hexagonal WC in P-6m2, WC-type structure, in tension along [10-10], other stresses relaxed
functional: DFT-r2SCAN
separation of the tungsten–carbon neighbours most extended by the load at 27.5% applied tensile strain: 2.676 angstrom